Simulation summary

compound & space group & theory & remark & E$_{form}$ [eV/atom] & measured \\
\hline
ordered In$_{0.75}$Al$_{0.25}$P$_{0.5}$As$_{0.5}$ & P3m1 & PBEsol & - & -0.24 & - \\
IrSeF & P3m1 & r2SCAN+D3(BJ) & - & -0.86 & - \\
Y$_{3}$ScGeBiS$_{2}$ & Pm & r2SCAN & - & -1.60 & - \\
LiSc$_{4}$Co$_{2}$ intermetallic & R-3m & rVV10 & doubtful: it includes the strain energy of another functional's geometry & -0.15 & - \\
BaSnBi$_{2}$ intermetallic & Cmcm & LDA & - & -0.53 & - \\
1T-titanium disulfide & - & r2SCAN+D3(BJ) & - & -1.58 & formation enthalpy = -407.1 kJ/mol (hexagonal, 298 K) \\
bismuth ruthenium iron oxide (Bi$_{2}$RuFeO$_{6}$) & P4/mmm & r2SCAN & - & -1.08 & - \\
ordered MgGeSb$_{1.5}$P$_{0.5}$ & C2 & HSE06 & doubtful: it includes the strain energy of another functional's geometry & -0.18 & - \\
cesium oxide (Cs$_{2}$O) & R-3m & SevenNet-0 (machine-learned potential) & - & -1.02 & Cs2O (hexagonal, R-3m): formation enthalpy = -346 kJ/mol, or -1.195 eV/atom (298 K) \\
Sr$_{3}$Tl intermetallic & P4/mmm & PBEsol & - & -0.24 & - \\
Sn4TiS4Se6 & P3m1 & r2SCAN+D3(BJ) & - & -0.65 & - \\
C$_{2}$H$_{6}$Zn & P2$_{1}$/c & PET-OMat-S (machine-learned potential) & doubtful: it includes the strain energy of another functional's geometry & -0.09 & - \\
C$_{6}$H$_{12}$Cl$_{2}$HgN$_{4}$S$_{3}$ & P-1 & r2SCAN+D3(BJ) & - & -0.22 & - \\
hafnium ruthenium germanide (HfRuGe) & Pnma & r2SCAN & - & -0.76 & - \\
Hf$_{2}$VSe$_{4}$Te$_{2}$ & C2/m & rev-vdW-DF2 & - & -0.91 & - \\
SbAlO$_{3}$ & R3m & PBEsol & - & -2.19 & - \\
Sc4Pd3Au & Pm & MACE-MPA-0 (machine-learned potential) & - & -0.85 & - \\
ScInN2 & R-3m & PBEsol & - & -0.94 & - \\
ordered Sn$_{1.5}$Ge$_{1.5}$Pb & R3m & PET-MAD-S 1.6 (machine-learned potential) & - & 0.12 & - \\
Ga$_{3}$As$_{2}$Sb & Immm & MACE-MPA-0 (machine-learned potential) & - & -0.03 & - \\
ZrPd$_{5}$Ga intermetallic & P4/mmm & r2SCAN & - & -0.76 & - \\
PbMg$_{2}$Se$_{2}$Te & P3m1 & PBEsol & - & -0.87 & - \\
GeBi$_{2}$Sb$_{2}$Se$_{7}$ & P-3m1 & rVV10 & - & -0.31 & - \\
ordered MgMnS$_{1.5}$Se$_{0.5}$ & C2/m & LDA & doubtful: it includes the strain energy of another functional's geometry & -0.99 & - \\